First-principles data

With r²SCAN, we obtain for CaLaMg4Ir2 (Amm2, orthorhombic) an incompressibility of 61 GPa.
With r²SCAN, we obtain for Ag2GaAl (Pmm2) an incompressibility of 95 GPa.
With r²SCAN, we obtain for Pd17Se15 (Pm-3m) an incompressibility of 109 GPa.
With r²SCAN, we obtain for SrCaMgSi2O7 (P21, monoclinic) an incompressibility of 93 GPa.
Calculations on LaNbGe3 (P63/mmc, hexagonal) with r²SCAN yield an incompressibility of 109 GPa.
Calculations on TiCoZn2 (Pmmn, orthorhombic) with r²SCAN yield an incompressibility of 129 GPa.
With r²SCAN, we obtain for ZnInP (R-3m, rhombohedral) an incompressibility of 46 GPa.
Calculations on Ca6Ag2In (Immm) with r²SCAN yield an incompressibility of 28 GPa.
With r²SCAN, we obtain for La4AgAu3 (Pmm2) an incompressibility of 65 GPa.
Calculations on CuZn2SeO6 (C2/c, monoclinic) with r²SCAN yield an incompressibility of 158 GPa.
Calculations on ZrTi2Al (Cmcm, orthorhombic) with r²SCAN yield an incompressibility of 103 GPa.
With r2SCAN+rVV10, we obtain for Ba6Bi2SbP (P21/c, monoclinic) an incompressibility of 26 GPa.
With r²SCAN, we obtain for NaAlGe (P4/nmm, tetragonal) an incompressibility of 42 GPa.
With r2SCAN+rVV10, we obtain for Ba2HfTe2S2 (I4/mmm, tetragonal) an incompressibility of 52 GPa.
With r²SCAN, we obtain for BaPr2FeS5 (I4/mcm, tetragonal) an incompressibility of 65 GPa.
With r²SCAN, we obtain for Ti(IO3)4 (P-1, triclinic) an incompressibility of 27 GPa.